Task: estimate the r2SCAN, for the best-conducting or the mean polarisation result for Ca2YC6 (space group C2/m).
Answer: energy of the lowest plasmon for the best-conducting or the mean polarisation 2.07 eV

Task: estimate the r²SCAN result for LuTaO4 (space group I41/a).
Answer: net magnetic moment 0.00 μB/atom

Q: What does PBEsol give for NaV2Te4 (space group C2/m)?
A: The bulk modulus is 35 GPa.

Task: estimate the r2SCAN+rVV10 result for TlBa2F7 (space group P21/c).
Answer: volume 16.1 Å³/atom

Task: estimate the r2SCAN+rVV10 result for a Ti5NbTe2(201) slab (space group P-4m2).
Answer: surface energy 1.73 J/m2

Q: What does r²SCAN give for the (11-1) surface of Ti5N2 (space group C2/c)?
A: The work function is 3.37 eV.

Task: estimate the DD-r2SCANH result for MgAl2SiN4 (space group I-42m).
Answer: calculated band gap 5.51 eV

Q: What does r2SCAN+U give for orthorhombic lanthanum titanium trioxide (space group Pnma)?
A: The formation energy is -3.58 eV/atom.